Calculated properties

| Formula | Symmetry | Theory | Remark | ΔH_mix relative to In2AlPAs2 (Pm) and In2AlPSb2 (Pm) [meV per atom] |
|---|---|---|---|---|
| monoclinic Al2 As1 In4 P2 Sb3 | Pm, No. 6 | TPSSh | doubtful: it includes the strain energy of another functional's geometry | 4.050 |